Relaxed structures from a DFT study of the etch step (*GeH)(*Si)2Si(OH) + HF(g) + HF(g) → (*GeH)(*Si)2SiF + HF(g) + H2O(g) (HF replacing OH, with a second HF as the proton's relay) on Si0.5Ge0.5(100), with OH on each dimer's Si and H on its Ge, on alternate sides of the row

They can include metastable forms, forms that only their symmetry keeps from distorting, and reference structures, such as a clean host or a free molecule. Many lattices were held, and may come from another functional. Learned potentials proposed many of the starting structures, and made any amorphous part.

A slab (2 F, 28 Ge, 26 H, 4 O and 28 Si atoms), relaxed in r2SCAN+rVV10 with the first 32 atoms held:
88
Lattice="11.0667 0 0 0 11.0667 0 0 0 27.5" pbc="T T F"
H 3.598 0.842 6.015
H 9.121 0.841 6.005
H 4.704 1.916 6.021
H 10.257 1.954 6.036
H 0.807 3.582 6.037
H 6.372 3.599 6.017
H 1.93 4.685 6.029
H 7.483 4.721 6.046
H 9.133 6.326 6.044
H 3.584 6.371 6
H 4.724 7.489 6.036
H 10.237 7.505 6.044
H 0.831 9.102 6.049
H 6.342 9.119 6.042
H 1.928 10.234 6.017
H 7.467 10.225 6.018
Ge 2.767 0 6.959
Ge 8.3 0 6.959
Si 0 2.767 6.959
Ge 5.533 2.767 6.959
Ge 2.767 5.533 6.959
Si 8.3 5.533 6.959
Si 0 8.3 6.959
Si 5.533 8.3 6.959
Si 1.383 1.383 8.343
Ge 6.917 1.383 8.343
Si 4.15 4.15 8.343
Ge 9.683 4.15 8.343
Si 1.383 6.917 8.343
Si 6.917 6.917 8.343
Ge 4.15 9.683 8.343
Ge 9.683 9.683 8.343
Si 2.718 2.81 9.671
Si 0.05 5.516 9.703
Ge 5.534 5.531 9.724
Ge 2.754 8.278 9.749
Si 8.254 8.307 9.687
Si 5.547 11.053 9.716
Ge 0.005 0.038 9.768
Ge 8.335 2.737 9.794
Ge 4.111 1.391 10.989
Ge 9.661 6.905 10.989
Si 1.358 4.123 11.13
Si 6.932 4.16 11.069
Si 1.399 9.695 11.08
Si 9.721 1.389 11.236
Ge 4.163 6.915 11.229
Ge 6.911 9.68 11.169
Ge 5.528 2.777 12.382
Si 8.278 5.543 12.361
Ge 11.046 8.317 12.396
Si 2.778 11.052 12.375
Si 0.034 2.756 12.581
Ge 2.719 5.478 12.61
Si 5.546 8.317 12.631
Ge 8.343 0 12.657
Si 1.472 1.301 13.835
Si 6.986 6.857 13.829
Si 4.114 9.776 13.844
Ge 9.623 4.222 13.855
Ge 1.28 6.945 13.947
Ge 6.828 1.442 13.953
Ge 4.196 4.072 13.962
Si 9.765 9.609 13.956
Si 0.573 10.552 15.03
Si 6.01 5.131 15.103
Ge 8.8 7.758 15.146
Ge 2.31 8.825 15.104
Si 5.034 0.427 15.164
Ge 3.276 2.157 15.187
Ge 7.721 3.375 15.153
Si 10.524 6.001 15.175
H 2.813 2.517 16.616
H 8.059 3.121 16.638
O 5.538 5.586 16.625
H 8.351 8.118 16.585
H 2.66 8.539 16.583
O 10.88 5.552 16.727
O 5.461 11 16.676
O 0.333 11.051 16.652
H 6.371 0.131 16.944
H 10.757 1.213 16.996
H 10.73 4.63 16.963
F 8.245 0.35 17.063
H 8.834 1.095 17.139
H 6.064 6.264 17.062
F 10.173 1.995 17.199
H 0.107 10.35 17.275

A slab (2 F, 28 Ge, 26 H, 4 O and 28 Si atoms), relaxed in r2SCAN+rVV10 with the first 32 atoms held:
88
Lattice="11.0667 0 0 0 11.0667 0 0 0 27.5" pbc="T T F"
H 3.598 0.842 6.015
H 9.121 0.841 6.005
H 4.704 1.916 6.021
H 10.257 1.954 6.036
H 0.807 3.582 6.037
H 6.372 3.599 6.017
H 1.93 4.685 6.029
H 7.483 4.721 6.046
H 9.133 6.326 6.044
H 3.584 6.371 6
H 4.724 7.489 6.036
H 10.237 7.505 6.044
H 0.831 9.102 6.049
H 6.342 9.119 6.042
H 1.928 10.234 6.017
H 7.467 10.225 6.018
Ge 2.767 0 6.959
Ge 8.3 0 6.959
Si 0 2.767 6.959
Ge 5.533 2.767 6.959
Ge 2.767 5.533 6.959
Si 8.3 5.533 6.959
Si 0 8.3 6.959
Si 5.533 8.3 6.959
Si 1.383 1.383 8.343
Ge 6.917 1.383 8.343
Si 4.15 4.15 8.343
Ge 9.683 4.15 8.343
Si 1.383 6.917 8.343
Si 6.917 6.917 8.343
Ge 4.15 9.683 8.343
Ge 9.683 9.683 8.343
Si 2.72 2.811 9.674
Si 0.051 5.516 9.704
Ge 5.533 5.534 9.725
Ge 2.755 8.28 9.748
Si 8.252 8.305 9.69
Si 5.544 11.051 9.718
Ge 0.005 0.038 9.765
Ge 8.337 2.737 9.79
Ge 4.109 1.387 10.994
Ge 9.661 6.902 10.993
Si 1.366 4.133 11.133
Si 6.938 4.162 11.062
Si 1.398 9.695 11.077
Si 9.723 1.391 11.23
Ge 4.162 6.921 11.23
Ge 6.896 9.669 11.173
Ge 5.534 2.78 12.372
Si 8.276 5.541 12.365
Ge 11.057 8.308 12.393
Si 2.769 11.051 12.38
Si 0.039 2.763 12.57
Ge 2.722 5.501 12.621
Ge 8.341 11.055 12.634
Si 5.534 8.309 12.658
Si 1.464 1.31 13.83
Ge 9.638 4.225 13.847
Ge 6.838 1.433 13.934
Ge 4.22 4.093 13.947
Si 6.991 6.845 13.851
Si 9.763 9.603 13.927
Si 4.072 9.763 13.871
Ge 1.286 6.968 13.975
Si 0.51 10.594 15.044
Si 5.005 0.454 15.116
Si 6.046 5.094 15.126
Ge 8.81 7.762 15.146
Ge 3.275 2.195 15.152
Ge 7.77 3.333 15.156
Si 10.525 6.001 15.185
Ge 2.259 8.863 15.181
F 0.002 0.093 16.512
H 2.87 2.596 16.585
H 8.173 2.979 16.609
H 8.362 8.139 16.58
H 2.645 8.492 16.62
O 5.565 5.524 16.653
O 10.812 5.547 16.741
O 5.389 11.016 16.67
H 0.003 1.703 16.856
H 10.962 4.605 16.898
F 0.069 2.629 17.018
H 6.157 0.369 17.071
H 6.169 6.076 17.159
O 2.679 10.981 17.619
H 3.649 10.976 17.578
H 2.454 0.76 18.019

A slab (2 F, 28 Ge, 26 H, 4 O and 28 Si atoms), relaxed in r2SCAN+rVV10 with the first 32 atoms held:
88
Lattice="11.0667 0 0 0 11.0667 0 0 0 27.5" pbc="T T F"
H 3.598 0.842 6.015
H 9.121 0.841 6.005
H 4.704 1.916 6.021
H 10.257 1.954 6.036
H 0.807 3.582 6.037
H 6.372 3.599 6.017
H 1.93 4.685 6.029
H 7.483 4.721 6.046
H 9.133 6.326 6.044
H 3.584 6.371 6
H 4.724 7.489 6.036
H 10.237 7.505 6.044
H 0.831 9.102 6.049
H 6.342 9.119 6.042
H 1.928 10.234 6.017
H 7.467 10.225 6.018
Ge 2.767 0 6.959
Ge 8.3 0 6.959
Si 0 2.767 6.959
Ge 5.533 2.767 6.959
Ge 2.767 5.533 6.959
Si 8.3 5.533 6.959
Si 0 8.3 6.959
Si 5.533 8.3 6.959
Si 1.383 1.383 8.343
Ge 6.917 1.383 8.343
Si 4.15 4.15 8.343
Ge 9.683 4.15 8.343
Si 1.383 6.917 8.343
Si 6.917 6.917 8.343
Ge 4.15 9.683 8.343
Ge 9.683 9.683 8.343
Si 2.719 2.811 9.672
Si 0.051 5.515 9.704
Ge 5.535 5.53 9.725
Ge 2.756 8.276 9.748
Si 8.256 8.305 9.688
Si 5.547 11.052 9.716
Ge 0.006 0.037 9.768
Ge 8.335 2.738 9.794
Ge 4.113 1.39 10.989
Ge 9.663 6.902 10.992
Si 1.36 4.125 11.131
Si 6.934 4.16 11.071
Si 1.401 9.692 11.079
Si 9.724 1.393 11.233
Ge 4.162 6.913 11.229
Ge 6.909 9.676 11.167
Ge 5.527 2.78 12.385
Si 8.281 5.541 12.365
Ge 11.057 8.308 12.396
Si 2.778 11.051 12.372
Ge 8.346 0 12.645
Si 0.037 2.76 12.581
Ge 2.715 5.484 12.618
Si 5.546 8.312 12.631
Si 1.466 1.293 13.828
Si 6.987 6.856 13.831
Si 4.106 9.766 13.842
Ge 6.836 1.441 13.948
Ge 9.635 4.229 13.862
Si 9.763 9.602 13.937
Ge 4.197 4.079 13.969
Ge 1.282 6.95 13.968
Si 0.544 10.552 15.032
Si 5.033 0.421 15.14
Si 6.021 5.126 15.11
Ge 8.799 7.763 15.144
Ge 2.303 8.844 15.123
Ge 3.277 2.149 15.174
Ge 7.733 3.371 15.151
Si 10.521 6.009 15.2
H 2.823 2.48 16.617
H 8.063 3.108 16.637
O 5.559 5.57 16.638
H 8.343 8.142 16.575
H 2.671 8.557 16.594
O 0.132 10.969 16.638
O 5.447 10.948 16.651
O 10.833 5.579 16.753
H 9.871 0.359 16.987
H 10.784 4.637 16.978
H 6.219 0.289 17.058
H 0.748 0.512 17.067
H 6.118 6.202 17.1
F 9.053 0.871 17.228
H 9.929 2.23 17.277
F 10.701 2.791 17.267

A slab (2 F, 28 Ge, 26 H, 4 O and 28 Si atoms), relaxed in r2SCAN+rVV10 with the first 32 atoms held:
88
Lattice="11.0667 0 0 0 11.0667 0 0 0 27.5" pbc="T T F"
H 3.598 0.842 6.015
H 9.121 0.841 6.005
H 4.704 1.916 6.021
H 10.257 1.954 6.036
H 0.807 3.582 6.037
H 6.372 3.599 6.017
H 1.93 4.685 6.029
H 7.483 4.721 6.046
H 9.133 6.326 6.044
H 3.584 6.371 6
H 4.724 7.489 6.036
H 10.237 7.505 6.044
H 0.831 9.102 6.049
H 6.342 9.119 6.042
H 1.928 10.234 6.017
H 7.467 10.225 6.018
Ge 2.767 0 6.959
Ge 8.3 0 6.959
Si 0 2.767 6.959
Ge 5.533 2.767 6.959
Ge 2.767 5.533 6.959
Si 8.3 5.533 6.959
Si 0 8.3 6.959
Si 5.533 8.3 6.959
Si 1.383 1.383 8.343
Ge 6.917 1.383 8.343
Si 4.15 4.15 8.343
Ge 9.683 4.15 8.343
Si 1.383 6.917 8.343
Si 6.917 6.917 8.343
Ge 4.15 9.683 8.343
Ge 9.683 9.683 8.343
Si 2.722 2.809 9.67
Si 0.051 5.517 9.705
Ge 5.535 5.53 9.724
Ge 2.754 8.277 9.748
Si 8.256 8.305 9.688
Si 5.55 11.051 9.717
Ge 0.002 0.039 9.767
Ge 8.333 2.738 9.793
Ge 4.118 1.393 10.988
Ge 9.664 6.908 10.994
Si 1.363 4.123 11.126
Si 6.934 4.16 11.071
Si 1.398 9.696 11.076
Si 9.716 1.39 11.234
Ge 4.166 6.917 11.226
Ge 6.916 9.677 11.171
Ge 5.535 2.774 12.389
Si 8.277 5.545 12.363
Ge 11.046 8.326 12.4
Si 2.776 11.055 12.363
Si 0.034 2.758 12.57
Ge 2.724 5.481 12.606
Si 5.55 8.313 12.632
Ge 8.342 0 12.663
Si 1.46 1.297 13.819
Ge 9.631 4.224 13.848
Si 6.987 6.851 13.839
Si 4.116 9.783 13.831
Ge 1.283 6.946 13.941
Ge 6.824 1.432 13.97
Ge 4.203 4.079 13.963
Si 9.762 9.613 13.967
Si 0.575 10.546 15.037
Si 6.025 5.114 15.118
Ge 8.801 7.758 15.149
Ge 2.318 8.829 15.086
Si 4.997 0.444 15.168
Ge 3.252 2.169 15.165
Ge 7.745 3.357 15.159
Si 10.527 6.007 15.168
H 2.797 2.515 16.601
H 8.136 3.074 16.627
O 5.55 5.561 16.641
H 8.36 8.104 16.592
H 2.66 8.567 16.575
O 10.912 5.571 16.718
O 0.346 10.959 16.685
O 5.33 11.05 16.71
F 8.044 0.066 16.937
H 6.267 0.021 16.963
H 10.669 4.683 17
H 6.141 6.142 17.131
H 8.677 0.722 17.237
H 10.591 0.903 17.24
H 0.898 10.479 17.312
F 9.915 1.556 17.579

A slab (2 F, 28 Ge, 26 H, 4 O and 28 Si atoms), relaxed in r2SCAN+rVV10 with the first 32 atoms held:
88
Lattice="11.0667 0 0 0 11.0667 0 0 0 27.5" pbc="T T F"
H 3.598 0.842 6.015
H 9.121 0.841 6.005
H 4.704 1.916 6.021
H 10.257 1.954 6.036
H 0.807 3.582 6.037
H 6.372 3.599 6.017
H 1.93 4.685 6.029
H 7.483 4.721 6.046
H 9.133 6.326 6.044
H 3.584 6.371 6
H 4.724 7.489 6.036
H 10.237 7.505 6.044
H 0.831 9.102 6.049
H 6.342 9.119 6.042
H 1.928 10.234 6.017
H 7.467 10.225 6.018
Ge 2.767 0 6.959
Ge 8.3 0 6.959
Si 0 2.767 6.959
Ge 5.533 2.767 6.959
Ge 2.767 5.533 6.959
Si 8.3 5.533 6.959
Si 0 8.3 6.959
Si 5.533 8.3 6.959
Si 1.383 1.383 8.343
Ge 6.917 1.383 8.343
Si 4.15 4.15 8.343
Ge 9.683 4.15 8.343
Si 1.383 6.917 8.343
Si 6.917 6.917 8.343
Ge 4.15 9.683 8.343
Ge 9.683 9.683 8.343
Si 2.721 2.811 9.672
Si 0.05 5.518 9.705
Ge 5.537 5.526 9.726
Ge 2.755 8.275 9.746
Si 8.258 8.304 9.689
Si 5.55 11.051 9.716
Ge 0 0.04 9.767
Ge 8.332 2.738 9.793
Ge 4.118 1.393 10.987
Ge 9.663 6.905 10.998
Si 1.361 4.127 11.13
Si 6.935 4.157 11.078
Si 1.395 9.692 11.071
Si 9.717 1.394 11.235
Ge 4.163 6.911 11.224
Ge 6.912 9.675 11.169
Ge 5.533 2.771 12.396
Si 8.281 5.541 12.369
Ge 11.055 8.317 12.403
Si 2.773 11.054 12.352
Si 0.03 2.766 12.574
Ge 2.718 5.486 12.617
Si 5.547 8.305 12.626
Ge 8.339 0.001 12.656
Si 1.46 1.295 13.805
Si 6.983 6.849 13.838
Si 4.1 9.769 13.813
Ge 9.635 4.231 13.866
Ge 6.834 1.435 13.978
Ge 4.2 4.08 13.969
Ge 1.28 6.948 13.969
Si 9.758 9.608 13.951
Si 0.545 10.569 15.03
Si 5.007 0.419 15.134
Si 6.028 5.11 15.121
Ge 8.791 7.765 15.148
Ge 2.298 8.854 15.103
Ge 3.259 2.153 15.159
Ge 7.75 3.36 15.169
Si 10.515 6.017 15.204
H 2.799 2.471 16.604
H 8.107 3.088 16.645
O 5.553 5.557 16.645
H 8.339 8.137 16.58
H 2.687 8.587 16.579
O 0.207 11.026 16.64
O 5.464 11.008 16.653
O 10.814 5.612 16.765
H 0.837 0.603 16.995
H 10.849 4.668 16.991
H 9.982 0.457 17.148
H 4.917 10.343 17.082
H 6.224 5.944 17.217
F 10.882 2.882 17.28
H 10.126 2.305 17.411
F 9.259 1.02 17.511

A slab (2 F, 28 Ge, 26 H, 4 O and 28 Si atoms), relaxed in r2SCAN+rVV10 with the first 32 atoms held:
88
Lattice="11.0667 0 0 0 11.0667 0 0 0 27.5" pbc="T T F"
H 3.598 0.842 6.015
H 9.121 0.841 6.005
H 4.704 1.916 6.021
H 10.257 1.954 6.036
H 0.807 3.582 6.037
H 6.372 3.599 6.017
H 1.93 4.685 6.029
H 7.483 4.721 6.046
H 9.133 6.326 6.044
H 3.584 6.371 6
H 4.724 7.489 6.036
H 10.237 7.505 6.044
H 0.831 9.102 6.049
H 6.342 9.119 6.042
H 1.928 10.234 6.017
H 7.467 10.225 6.018
Ge 2.767 0 6.959
Ge 8.3 0 6.959
Si 0 2.767 6.959
Ge 5.533 2.767 6.959
Ge 2.767 5.533 6.959
Si 8.3 5.533 6.959
Si 0 8.3 6.959
Si 5.533 8.3 6.959
Si 1.383 1.383 8.343
Ge 6.917 1.383 8.343
Si 4.15 4.15 8.343
Ge 9.683 4.15 8.343
Si 1.383 6.917 8.343
Si 6.917 6.917 8.343
Ge 4.15 9.683 8.343
Ge 9.683 9.683 8.343
Si 2.721 2.809 9.671
Si 0.051 5.515 9.704
Ge 5.537 5.529 9.725
Ge 2.755 8.277 9.747
Si 8.256 8.305 9.687
Si 5.546 11.052 9.717
Ge 0.002 0.039 9.766
Ge 8.334 2.739 9.792
Ge 4.114 1.392 10.991
Ge 9.662 6.904 10.991
Si 1.363 4.123 11.129
Si 6.935 4.158 11.074
Si 1.398 9.695 11.073
Si 9.72 1.394 11.233
Ge 4.164 6.914 11.226
Ge 6.909 9.675 11.167
Ge 5.534 2.772 12.391
Si 8.28 5.543 12.365
Ge 11.051 8.317 12.392
Si 2.77 11.056 12.366
Ge 8.338 0.003 12.646
Si 0.036 2.759 12.577
Ge 2.724 5.479 12.61
Si 5.545 8.311 12.632
Si 1.463 1.299 13.83
Si 6.987 6.853 13.837
Si 4.105 9.778 13.829
Ge 9.631 4.225 13.857
Ge 1.28 6.942 13.949
Si 9.763 9.615 13.94
Ge 6.83 1.432 13.967
Ge 4.207 4.078 13.967
Si 0.556 10.547 15.035
Si 6.031 5.117 15.119
Ge 8.794 7.778 15.141
Ge 2.306 8.833 15.094
Si 5.017 0.417 15.163
Ge 3.271 2.161 15.169
Ge 7.746 3.357 15.162
Si 10.508 6.023 15.177
H 2.81 2.515 16.603
H 8.124 3.077 16.63
O 5.558 5.561 16.642
H 8.354 8.138 16.58
H 2.654 8.567 16.58
O 0.245 10.939 16.673
O 5.364 10.922 16.662
O 10.795 5.624 16.757
H 10.906 4.694 16.975
H 6.169 0.172 17.108
H 6.117 6.184 17.117
H 10.494 0.915 17.215
H 0.868 10.569 17.309
F 9.906 1.622 17.591
H 8.505 0.998 17.795
F 7.683 0.531 17.935

A slab (1 F, 28 Ge, 23 H, 3 O and 28 Si atoms), relaxed in r2SCAN+rVV10 with the first 32 atoms held:
83
Lattice="11.0667 0 0 0 11.0667 0 0 0 27.5" pbc="T T F"
H 3.598 0.842 6.015
H 9.121 0.841 6.005
H 4.704 1.916 6.021
H 10.257 1.954 6.036
H 0.807 3.582 6.037
H 6.372 3.599 6.017
H 1.93 4.685 6.029
H 7.483 4.721 6.046
H 9.133 6.326 6.044
H 3.584 6.371 6
H 4.724 7.489 6.036
H 10.237 7.505 6.044
H 0.831 9.102 6.049
H 6.342 9.119 6.042
H 1.928 10.234 6.017
H 7.467 10.225 6.018
Ge 2.767 0 6.959
Ge 8.3 0 6.959
Si 0 2.767 6.959
Ge 5.533 2.767 6.959
Ge 2.767 5.533 6.959
Si 8.3 5.533 6.959
Si 0 8.3 6.959
Si 5.533 8.3 6.959
Si 1.383 1.383 8.343
Ge 6.917 1.383 8.343
Si 4.15 4.15 8.343
Ge 9.683 4.15 8.343
Si 1.383 6.917 8.343
Si 6.917 6.917 8.343
Ge 4.15 9.683 8.343
Ge 9.683 9.683 8.343
Si 2.721 2.81 9.673
Si 0.052 5.515 9.704
Ge 5.537 5.53 9.725
Ge 2.756 8.277 9.746
Si 8.255 8.303 9.689
Si 5.546 11.05 9.717
Ge 0.002 0.041 9.765
Ge 8.335 2.738 9.791
Ge 4.113 1.389 10.993
Ge 9.663 6.902 10.993
Si 1.365 4.128 11.132
Si 6.937 4.159 11.071
Si 1.4 9.697 11.07
Si 9.72 1.395 11.232
Ge 4.164 6.914 11.225
Ge 6.904 9.669 11.169
Ge 5.533 2.777 12.384
Si 8.282 5.538 12.369
Ge 11.054 8.32 12.385
Si 2.771 11.051 12.372
Si 0.038 2.763 12.575
Ge 2.725 5.489 12.618
Si 5.538 8.305 12.642
Ge 8.338 11.062 12.638
Si 1.455 1.295 13.824
Si 6.981 6.838 13.842
Si 4.087 9.762 13.847
Ge 6.832 1.431 13.948
Ge 9.646 4.232 13.866
Si 9.763 9.611 13.928
Ge 4.211 4.079 13.966
Ge 1.294 6.973 13.952
Si 5.006 0.426 15.133
Si 6.042 5.093 15.132
Ge 8.786 7.777 15.13
Ge 2.275 8.867 15.143
Si 0.514 10.585 15.059
Ge 3.262 2.163 15.158
Ge 7.77 3.334 15.164
Si 10.52 6.052 15.171
H 2.819 2.508 16.6
H 8.176 2.989 16.619
H 8.355 8.141 16.571
H 2.666 8.545 16.6
O 5.376 10.92 16.644
F 0.141 11.042 16.564
O 5.553 5.533 16.654
O 10.794 5.704 16.766
H 0.461 5.116 16.973
H 5.837 0.453 17.238
H 6.151 6.091 17.161

A slab (2 F, 28 Ge, 26 H, 4 O and 28 Si atoms), relaxed in r2SCAN+rVV10 with the first 32 atoms held:
88
Lattice="11.0667 0 0 0 11.0667 0 0 0 27.5" pbc="T T F"
H 3.598 0.842 6.015
H 9.121 0.841 6.005
H 4.704 1.916 6.021
H 10.257 1.954 6.036
H 0.807 3.582 6.037
H 6.372 3.599 6.017
H 1.93 4.685 6.029
H 7.483 4.721 6.046
H 9.133 6.326 6.044
H 3.584 6.371 6
H 4.724 7.489 6.036
H 10.237 7.505 6.044
H 0.831 9.102 6.049
H 6.342 9.119 6.042
H 1.928 10.234 6.017
H 7.467 10.225 6.018
Ge 2.767 0 6.959
Ge 8.3 0 6.959
Si 0 2.767 6.959
Ge 5.533 2.767 6.959
Ge 2.767 5.533 6.959
Si 8.3 5.533 6.959
Si 0 8.3 6.959
Si 5.533 8.3 6.959
Si 1.383 1.383 8.343
Ge 6.917 1.383 8.343
Si 4.15 4.15 8.343
Ge 9.683 4.15 8.343
Si 1.383 6.917 8.343
Si 6.917 6.917 8.343
Ge 4.15 9.683 8.343
Ge 9.683 9.683 8.343
Si 2.721 2.811 9.676
Si 0.052 5.515 9.702
Ge 5.534 5.532 9.722
Ge 2.757 8.276 9.749
Si 8.251 8.306 9.691
Si 5.542 11.053 9.718
Ge 0.007 0.038 9.764
Ge 8.336 2.737 9.792
Ge 4.11 1.389 10.998
Ge 9.663 6.901 10.988
Si 1.368 4.136 11.134
Si 6.931 4.16 11.062
Si 1.405 9.699 11.074
Si 9.725 1.389 11.23
Ge 4.168 6.915 11.231
Ge 6.894 9.671 11.174
Ge 5.534 2.779 12.381
Si 8.272 5.542 12.357
Ge 11.054 8.318 12.379
Si 2.774 11.051 12.384
Si 0.048 2.76 12.567
Ge 2.736 5.49 12.63
Ge 8.334 11.061 12.633
Si 5.528 8.31 12.658
Si 1.468 1.309 13.83
Ge 9.62 4.205 13.831
Si 6.98 6.836 13.844
Ge 6.84 1.437 13.937
Si 9.754 9.598 13.91
Si 4.084 9.776 13.878
Ge 4.216 4.068 13.979
Ge 1.309 6.997 13.957
Si 6.047 5.092 15.136
Si 10.527 6.01 15.092
Ge 8.802 7.759 15.133
Si 0.442 10.648 15.057
Si 5.048 0.434 15.16
Ge 3.283 2.149 15.188
Ge 7.768 3.328 15.176
Ge 2.231 8.926 15.174
O 10.906 0.131 16.538
H 2.849 2.5 16.626
H 8.199 2.991 16.619
O 10.884 5.37 16.628
H 8.392 8.093 16.586
H 2.611 8.576 16.632
F 8.384 11.021 16.618
H 9.351 0.037 16.657
O 5.564 5.553 16.654
O 5.49 11.045 16.68
H 0.085 1.042 16.776
H 11.053 3.827 16.825
F 0.102 2.872 16.92
H 6.442 11.052 16.856
H 6.14 6.159 17.13
H 0.34 5.919 17.222

A slab (28 Ge, 24 H, 4 O and 28 Si atoms), relaxed in r2SCAN+rVV10 with the first 32 atoms held:
84
Lattice="11.0667 0 0 0 11.0667 0 0 0 27.5" pbc="T T F"
H 3.598 0.842 6.015
H 9.121 0.841 6.005
H 4.704 1.916 6.021
H 10.257 1.954 6.036
H 0.807 3.582 6.037
H 6.372 3.599 6.017
H 1.93 4.685 6.029
H 7.483 4.721 6.046
H 9.133 6.326 6.044
H 3.584 6.371 6
H 4.724 7.489 6.036
H 10.237 7.505 6.044
H 0.831 9.102 6.049
H 6.342 9.119 6.042
H 1.928 10.234 6.017
H 7.467 10.225 6.018
Ge 2.767 0 6.959
Ge 8.3 0 6.959
Si 0 2.767 6.959
Ge 5.533 2.767 6.959
Ge 2.767 5.533 6.959
Si 8.3 5.533 6.959
Si 0 8.3 6.959
Si 5.533 8.3 6.959
Si 1.383 1.383 8.343
Ge 6.917 1.383 8.343
Si 4.15 4.15 8.343
Ge 9.683 4.15 8.343
Si 1.383 6.917 8.343
Si 6.917 6.917 8.343
Ge 4.15 9.683 8.343
Ge 9.683 9.683 8.343
Si 2.72 2.81 9.673
Si 0.051 5.516 9.705
Ge 5.538 5.529 9.724
Ge 2.755 8.276 9.746
Si 8.255 8.303 9.689
Si 5.546 11.051 9.718
Ge 0.003 0.042 9.765
Ge 8.335 2.738 9.791
Ge 4.111 1.388 10.992
Ge 9.664 6.903 10.994
Si 1.365 4.129 11.133
Si 6.937 4.16 11.071
Si 1.4 9.698 11.069
Si 9.72 1.396 11.233
Ge 4.166 6.914 11.224
Ge 6.904 9.671 11.17
Ge 5.528 2.78 12.383
Si 8.282 5.538 12.369
Ge 11.05 8.327 12.385
Si 2.771 11.05 12.37
Si 0.041 2.762 12.576
Ge 2.727 5.491 12.616
Si 5.54 8.304 12.641
Ge 8.339 11.062 12.64
Si 1.45 1.286 13.82
Si 6.985 6.842 13.843
Si 4.086 9.759 13.846
Ge 6.829 1.433 13.945
Ge 9.64 4.224 13.864
Ge 1.294 6.979 13.944
Si 9.766 9.617 13.932
Ge 4.211 4.084 13.97
Si 5.001 0.428 15.125
Si 6.045 5.098 15.132
Ge 8.802 7.772 15.126
Ge 2.257 8.886 15.133
Si 0.486 10.608 15.091
Ge 3.257 2.163 15.15
Ge 7.767 3.332 15.167
Si 10.535 6.026 15.154
H 2.813 2.491 16.599
H 8.172 2.982 16.62
H 8.364 8.13 16.569
H 2.656 8.539 16.589
O 5.367 10.941 16.647
O 0.016 11.049 16.621
O 5.57 5.545 16.658
O 10.871 5.486 16.686
H 0.609 0.575 17.094
H 6.143 6.162 17.124
H 5.873 0.469 17.209
H 0.282 6.091 17.262

A slab (2 F, 28 Ge, 26 H, 4 O and 28 Si atoms), relaxed in r2SCAN+rVV10 with the first 32 atoms held:
88
Lattice="11.0667 0 0 0 11.0667 0 0 0 27.5" pbc="T T F"
H 3.598 0.842 6.015
H 9.121 0.841 6.005
H 4.704 1.916 6.021
H 10.257 1.954 6.036
H 0.807 3.582 6.037
H 6.372 3.599 6.017
H 1.93 4.685 6.029
H 7.483 4.721 6.046
H 9.133 6.326 6.044
H 3.584 6.371 6
H 4.724 7.489 6.036
H 10.237 7.505 6.044
H 0.831 9.102 6.049
H 6.342 9.119 6.042
H 1.928 10.234 6.017
H 7.467 10.225 6.018
Ge 2.767 0 6.959
Ge 8.3 0 6.959
Si 0 2.767 6.959
Ge 5.533 2.767 6.959
Ge 2.767 5.533 6.959
Si 8.3 5.533 6.959
Si 0 8.3 6.959
Si 5.533 8.3 6.959
Si 1.383 1.383 8.343
Ge 6.917 1.383 8.343
Si 4.15 4.15 8.343
Ge 9.683 4.15 8.343
Si 1.383 6.917 8.343
Si 6.917 6.917 8.343
Ge 4.15 9.683 8.343
Ge 9.683 9.683 8.343
Si 2.718 2.815 9.675
Si 0.051 5.517 9.704
Ge 5.533 5.533 9.722
Ge 2.756 8.276 9.748
Si 8.254 8.303 9.691
Si 5.543 11.051 9.717
Ge 0.008 0.036 9.765
Ge 8.336 2.738 9.792
Ge 4.11 1.391 10.991
Ge 9.663 6.902 10.994
Si 1.366 4.138 11.138
Si 6.936 4.166 11.062
Si 1.399 9.691 11.076
Si 9.73 1.394 11.228
Ge 4.16 6.91 11.231
Ge 6.895 9.667 11.171
Ge 5.529 2.789 12.372
Si 8.277 5.541 12.364
Ge 11.06 8.306 12.394
Si 2.768 11.055 12.372
Si 0.044 2.769 12.574
Ge 2.723 5.496 12.642
Ge 8.345 11.053 12.621
Si 5.532 8.298 12.65
Si 1.466 1.307 13.824
Ge 9.641 4.23 13.846
Ge 6.861 1.45 13.908
Si 6.991 6.845 13.851
Si 9.749 9.591 13.915
Si 4.071 9.756 13.852
Ge 4.228 4.087 13.98
Ge 1.28 6.973 13.995
Si 5.043 0.443 15.065
Si 6.08 5.096 15.139
Si 0.443 10.646 15.051
Ge 3.283 2.158 15.169
Ge 7.786 3.326 15.164
Si 10.512 6.005 15.198
Ge 8.799 7.763 15.155
Ge 2.224 8.917 15.17
O 10.997 0.217 16.536
H 0.005 1.761 16.626
H 2.889 2.463 16.631
F 0.071 2.729 16.566
H 8.182 2.968 16.613
H 8.353 8.142 16.582
H 2.639 8.615 16.632
O 5.661 11.042 16.58
O 10.802 5.538 16.747
O 5.756 5.675 16.66
H 7.229 10.986 16.766
F 8.193 10.985 16.808
H 10.095 11.026 16.792
H 10.924 4.585 16.88
H 5.138 10.414 17.092
H 5.489 5.034 17.325
